PBEsol ΔSCF on r²SCAN+rVV10 geometries predicts that a C atom (in a molecule with no bond to the surface; bonded to 3 H and Si; one of 3 alike) of intact adsorbed SiMe3(NMe2) on α-cristobalite SiO2(101) slab with single (Q3) silanols at a coverage of 4.9 nm⁻² (adsorbate coverage of 0.61 per nm²) (remark: not checked against measurements) has a core-level C 1s binding-energy shift (relative to C bonded to 3 H and Si in gaseous SiMe3(NMe2)) of -0.06 eV.